[PBE0-D3(BJ)] gaseous AuMe(SMe2): magnitude of the dipole moment = 5.15 D, HOMO energy level = -6.42 eV, calculated HOMO–LUMO gap = 5.92 eV, vibrational zero-point energy = 297.2 kJ mol⁻¹, S° at T = 298 K = 402 J/(mol K), harmonic frequency of the strongest IR band = 3032 cm⁻¹
[PBEsol ΔSCF on r2SCAN+rVV10 geometries] bare Ru(0001), N atom (in C8H24N4Ta; bonded to 2 C and Ta, and to Ru of the surface; one of 3 alike) of the adsorbed product of the step Ta(NMe2)5 → Ta(NMe2)4* + NMe2*, coverage 0.99 per nm² (remark: its lab check passed, but had no case like this; the product may have lower forms): N 1s binding energy (referenced to the Fermi level, calibrated to one measured line) = 399.19 eV
[RPBE//rev-vdW-DF2] adsorbed Mo(NH2)(OH) on β-phase Mo2N(001) with a mixed Mo–N termination (remark: the same calculation in rev-vdW-DF2 missed its lab check; the program warned about an electronic state): formation energy taking Mo(s), NH3(g), H2O(g) and H2(g) as the reference states = -0.56 eV
[HSE06-D3(BJ)//r2SCAN+rVV10] amorphous TiO2 with 4.1 OH per nm², reaction [C6H6N]* + MoO2Cl2 → Cl* + [C6H6N]MoO2Cl at a full inhibitor layer of aniline (bound by aniline + OH* → C6H6N* + H2O; 2.7 per nm²), less one molecule per cell,, 1.46 nm² cell (remark: not checked against measurements; one patch of a glass that a learned potential made; the separated products may be too high): ΔE_rxn (separated reactants → separated products) = -0.29 eV
[r2SCAN ΔSCF on r2SCAN+rVV10 geometries] (111) surface of iridium with 25% of its fcc hollows occupied by oxygen in a 2×2 superstructure, C atom (in C4F5; bonded to 2 F and C, and to Ir of the surface) of reacted hexafluorobutadiene (split into F (on Ir) and C4F5 (on Ir and O)), coverage 0.98 × 10¹⁴ cm⁻² (remark: not checked against measurements; other products may be lower): work-function-corrected C 1s BE shift (adsorbate-free surface Φ added) relative to C bonded to 2 F and C in gas-phase C4F6 = -3.08 eV, initial-state term of ΔEB(C 1s) relative to C bonded to 2 F and C in gaseous C4F6 (adsorbate-free work function φ added to the surface EB) = -0.15 eV, final-state contribution ΔE_final to the C 1s BE shift from C bonded to 2 F and C in gaseous C4F6 (vacuum-referenced by adding the adsorbate-free surface's work function) = -2.93 eV
[rev-vdW-DF2] interstitial hydrogen just below the copper (111) surface, 2.0 hydrogen atoms per nm², in the most stable of the sites lying up to 2.15 Å under the surface (remark: this method missed its lab check on pure metals): hydrogen absorption energy E_abs referenced to gas-phase 1/2 H2 (negative values are exothermic) = 0.50 eV, energy relative to the H adatom = 0.70 eV
[r2SCAN ΔSCF on r2SCAN+rVV10 geometries] hydroxylated m-ZrO2(-111) at a bridging OH coverage of 4.5 nm⁻², Cl atom (in Cl3Si; bonded to Si) of the adsorbed product of the step O-H* + SiCl4 → O-SiCl3* + HCl, coverage 0.75 × 10¹⁴ cm⁻² (remark: its lab check passed, but had no case like this; the product may have lower forms): Cl 2p3/2 binding energy (referenced to the vacuum level of the adsorbate-free surface, calibrated to one measured line) = 205.04 eV
[transition-state theory on optB88-vdW//r2SCAN+rVV10] Si(100)-2×1:H, with a single H on every dimer atom, reaction Si-H* + RuCp2 → Si-Ru(C5H5)* + CpH (RuCp2 = bis(cyclopentadienyl)ruthenium), supercell area 1.18 nm², p_gas = 10 Pa (remark: not checked against measurements): Arrhenius activation energy of the gaseous product's desorption step, 250 °C = 0.65 eV, common logarithm of k_des in s⁻¹ for the volatile product at 250 °C = 11.9
[PBEsol on r2SCAN geometries] cobalt aluminide in Pm-3m, 1/2[1-11](110) slip, εzz = +3% (z ∥ plane normal), enthalpy at the corresponding fixed σzz (remark: not checked against measurements): unstable SFE with out-of-plane relaxation only = 1167 mJ/m², GSFE at full slip (normal relaxation only) = 1092 mJ/m²
[DFT (PBEsol)] Si substituting for Mo at the Σ5 (310)[001] symmetric tilt grain boundary in bcc Mo, uniaxial tensile strain along the GB normal at 0 K with fixed transverse dimensions, one silicon atom per 0.31 nm² of GB, bicrystal of 52 sites, 5.2 Å wide at its narrowest, 13 Å between GBs (remark: not checked against measurements; usually a few % past an instability): theoretical tensile strength (peak normal stress) = 30.0 GPa
[DD-PBE0 on HSE06 geometries] wurtzite aluminum nitride, Al_N, charge 0, spin 1, about C3v symmetry, nucleus: Al with 3 N at 1.86 to 1.87 Å and 1 Al at 2.32 Å, 2.32 Å from the atom with the most spin, mean of 3 alike: e²qQ/h of ²⁷Al = 5.94 MHz, net spin within the atom's Voronoi cell = 0.221 electrons
[PBEsol (partly with r2SCAN force constants) + T-matrix and Boltzmann transport] ZB indium(III) arsenide, H_i, charge state +1, free-carrier scattering neglected (remark: the same calculation in r2SCAN missed its lab check on dopants that give free carriers; the defect's scattering is probably a little low; the host's gap nearly or wholly closes in this functional; rough, as an atom is too loosely held to be harmonic): lattice thermal conductivity κL (300 K, 1e17 defects/cm³) = 20.7 W/m·K, phononic thermal conductivity at room temperature with 1 × 10¹⁸ defects per cubic centimeter = 20.2 W/m·K, κ_lat(300 K) at a defect concentration of 1×10¹⁹ cm⁻³ = 17.1 W/m·K, lattice contribution to the thermal conductivity at room temperature with 1 × 10²⁰ defects per cm³ = 10.3 W/m·K, 300 K lattice thermal conductivity at a defect density of 1E21 cm-3 = 4.47 W/m·K
[LAK on r2SCAN geometries] amorphous In-Zn oxide (In:Zn = 1:2), O atom (neighbours Zn at 1.89 Å (which has 4 O), In at 2.04 Å (5 O), In at 2.17 Å (5 O); 2.78 Å from the defect) at an O vacancy (charge +1; the missing O was bonded to 3 In and 2 Zn; nearest metals Zn at 1.8 Å, In at 2.2 Å, In at 2.4 Å, Zn at 2.5 Å and In at 2.7 Å) (remark: a learned potential made the glass; it may ionize in a larger cell; this form is never the stable one in HSE06): s-projected atomic spin population (PAW sphere) = 0.003 electrons, p-projected spin density integrated over the atomic PAW sphere = 0.036 electrons
[DFT (PBEsol)] RhNb in P4/mmm, r2SCAN-relaxed structure (remark: the lattice has imaginary phonons at 295 K in one or more functionals): ρλ along the a axis at constant λ = 5.82 ×10⁻¹⁶ Ω m², ρ₀λ product along c (constant mean free path approximation) = 5.71 ×10⁻¹⁶ Ω m², resistivity times electron mean free path (same λ for all states, from the directional mean of the conductivity) = 5.78 ×10⁻¹⁶ Ω m²
[B3LYP-D4/C-PCM] the aqueous cleavage of the Ge-Si bond of GeH(GeH3)(SiH3)-SiH3 (a cluster model of SiGe) by water, 3 further explicit waters, in pure water, direct path with no adduct (remark: this method missed its lab check; ωB97M-V's barriers for Ge and SiGe are far above those from measured etch rates): increase in Gibbs energy at 25 °C across the pair of points setting the barrier in ωB97M-V = 206.6 kJ mol⁻¹
[TASK] interstitial H near the interface of amorphous SiO2 on amorphous InGaZnO4 (model 2), d = 3.5 Å from interface 2 into a-InGaZnO4, bonding: 1 O (q = +1), 1 Ga + 1 In (q = -1) (remark: one site in one model; one charge is only metastable; the glass itself may hold the carrier; not converged with the cell's size; a charge may be bound only by the small cell; the same calculation in HSE06 missed its lab check): 0/-1 trap level above the valence band edge of amorphous InGaZnO4 = -0.11 eV
[ωB97X-D3(BJ)] gaseous WF5(OSiMe3), name: pentafluoro(trimethylsiloxo)tungsten: center–ligand internuclear distance R(W–F) = 1.852 Å, r(W-O) = 1.804 Å, minimum F-W-F angle = 87 degrees, ∠(F–W–F)_max = 176 degrees, minimum F-W-O angle = 92 degrees, ∠(F–W–O)_max = 179 degrees
[r2SCAN meta-GGA] interstitial O in amorphous In2O3, at a site where it rests at charge 0 as a peroxide ion, with O bonded to In at 2.12 Å, In at 2.20 Å, and O bonded to In at 2.17 Å, In at 2.21 Å (remark: a learned potential made the glass; not checked against measurements, and a related check on crystals missed; one site in one model): transition level (0/2−) above Ev = 0.87 eV
[scalar-relativistic LDA] single gas-phase pair of neutral Te and Au atoms, lowest state found, classical two-body scattering using the repulsive portion of V(R), COM collision energy (remark: not checked against measurements): momentum transfer cross-section σmt at a collision energy of 100 eV = 5.70 Å², momentum transfer cross-section σmt at a collision energy of 300 eV = 3.84 Å², momentum transfer cross-section σmt at a collision energy of 1000 eV = 2.24 Å², momentum transfer cross-section σmt at a collision energy of 3000 eV = 1.26 Å²
[r2SCAN with HSE06 band edges] zinc-blende gallium(III) arsenide in F-43m, C_As, at the chemical-potential limit giving the lowest formation energy, Δμ(C) = 0 eV, Δμ(As) = -0.9 eV (elemental references) (remark: not checked against measurements): formation energy at the VBM for charge state -1 = 2.21 eV, energy of defect formation with the Fermi level at the gap centre = 1.53 eV
[ωB97M-V/SMD//B3LYP-D4] the second intermediate in the aqueous cleavage of the Ge-Si bond of Ge(SiH3)(OH)2-SiH3 (a cluster model of SiGe) by HF2⁻, 1 further explicit water, etchant at 1 mol/L, associative path; at this point: with the bond broken and a new group on the center: intrinsic atomic orbital (IAO) charge on the Ge center = 1.36 e, IAO charge q(Si) of the leaving atom = -0.23 e, Wiberg bond order (WBO) of the new germanium–fluorine bond = 0.58
[ωB97M-V/SMD//B3LYP-D4] H2SO4-promoted aqueous-phase hydrolysis of the Si-O linkage in the Si(OH)2F-OSiH3 cluster representing SiO2, microsolvated by 3 additional H2O, c(preassociated etchant) = 1 mol/L, associative path (remark: this method missed its lab check): activation free energy at 25 °C (largest rise from the reactants or any earlier minimum) = 63.7 kJ mol⁻¹, common logarithm of the transition-state theory (TST) rate per bond per second with 1 molar pre-associated etchant at 25 °C = 1.6
[r2SCAN+rVV10] amorphous HfO2 with 6.7 OH per nm², surface Hf atom (bonded to 6 O, and to N of the adsorbate; 3.3 Å below the adsorbate-free surface's top heavy atom) beside intact adsorbed N2H4, coverage 0.84 per nm² (remark: one small patch, and a learned potential made the glass): distance from Hf to its nearest bonded O neighbour = 2.00 Å, Hf-O bond length (max) = 2.27 Å, d(Hf–N_ads) = 2.48 Å
[HISS] F at an interstitial site in low-density amorphous InGaZnO4, ρ = 5.24 g cm⁻³, site where it relaxes to a fluoride ion in the -1 charge state, F coordinated to Zn (2.04 Å) and In (2.20 Å), Fermi level at the CBM, relative to ½F2 (remark: a learned potential made the glass; not checked against measurements; one site in one model): ΔEf (charge -1) = -3.74 eV
[PBEsol + Landauer transport] the Σ15 (5-12)[11-2] symmetric tilt grain boundary in rock-salt TiN (remark: the same calculation in r2SCAN missed its lab check on pure metals' clean boundaries): AR = 2.29 fΩ m², mean electron reflectivity = 73.7 %, Landauer conductance divided by cross-sectional area = 0.3215 ×10¹⁵ S/m²
[binary-encounter-Bethe (BEB) theory on Hartree-Fock orbitals with an ωB97M-V threshold] gaseous GaMeI2, name: diiodo(methyl)gallium (remark: not checked against measurements): k_ion (Maxwellian electrons, kBT = 2 eV) = 7.5e-16 m³/s, k_ion (Maxwellian electrons, kBT = 3 eV) = 5.5e-15 m³/s, k_ion (Maxwellian electrons, kBT = 5 eV) = 3.1e-14 m³/s, k_ion (Maxwellian electrons, kBT = 10 eV) = 1.4e-13 m³/s
[r2SCAN meta-GGA] polar orthorhombic ZrO2 doped with 3.12% Ca (cation-site basis) with both compensating (1.56%) and uncompensated (1.56%) vacancies on the O sites, fully relaxed, one Zr31CaO62 SQS, uniform shift-across (SA) switching path through Pbcm, O passing through the cation planes (remark: not checked against measurements): barrier height for polarization switching = 140.5 meV per formula unit, energy of the switched state relative to the initial state, with the dopant sites unchanged = 7.9 meV per formula unit, Ps along c (ΔP/2) = 66.7 μC cm⁻²
[r2SCAN+rVV10] α-cristobalite SiO2(101) with 4.9 single silanols per nm², etch step (*O)3Si(OH) + HF(g) → (*O)2SiF(OH) + *OH (HF breaking the Si-O back bond), 1.63 nm² cell: Bader charge on the reacting Si atom in the transition state = 3.35 e, Bader charge on the reacting O atom in the transition state = -1.59 e, Bader charge on the reacting F atom in the transition state = -0.81 e, Bader charge on the reacting H atom in the transition state = 0.68 e
[PBEsol on r2SCAN geometries] osmium in P63/mmc, H interstitial at the (0001) I2 stacking fault (remark: not checked against measurements): segregation energy at the lowest-energy site in the fault (negative = bound) = -0.228 eV
[r2SCAN ΔSCF] Mo(110)/m-HfO2(010)/Mo(110) stack with 5.6 extra O atoms per nm², O atom (bonded to 1 Mo at 2.02 Å and 2 Hf at 2.04 to 2.05 Å; 1.9 Å into the monoclinic HfO2(010) from the electrode's outer plane) in a stack (remark: atoms' shifts narrowly missed their lab check; one small model of the interface; the oxide's binding energies are probably too high): O 1s binding energy relative to the Fermi level, calibrated to one measured line = 530.47 eV
[transition-state theory on r2SCAN+rVV10] OH-covered wurtzite CoO(0001) (5.7 bridging OH/nm²) as a model for the native oxide on Co, reaction O-H* + Ru(EtCp)2 → O-Ru(EtCp)* + EtCpH (Ru(EtCp)2 = bis(ethylcyclopentadienyl)ruthenium) at a full inhibitor layer of acetic acid (bound by AcOH + OH* → C2H3O2* + H2O; 5.7 per nm²), less one molecule per cell,, supercell area 1.40 nm², p_gas = 10 Pa (remark: not checked against measurements; from a constrained structure, not a true saddle; with estimated vibrations): log₁₀ of the net reaction rate per surface site (s⁻¹) at 150 °C, side reactions ignored = -32.7, log₁₀ of the net reaction rate per surface site (s⁻¹) at 250 °C, side reactions ignored = -26.7, log₁₀ of the net reaction rate per surface site (s⁻¹) at 350 °C, side reactions ignored = -22.5
[r2SCAN ΔSCF on r2SCAN+rVV10 geometries] gaseous isopropoxodimethylgallium (GaMe2(OiPr)), Ga atom (bonded to O and 2 C), isolated molecular species (remark: its lab check passed, but lacked some of these elements): shift in gallium 2p3/2 core-electron binding energy (ΔCEBE) from Ga bonded to 3 C in the free Ga(CH₃)₃ molecule = 0.14 eV, initial-state part of the Ga 2p3/2 shift (relative to Ga bonded to 3 C in gaseous GaMe3) = 0.12 eV, final-state (screening) part of the Ga 2p3/2 shift (relative to Ga bonded to 3 C in gaseous GaMe3) = 0.02 eV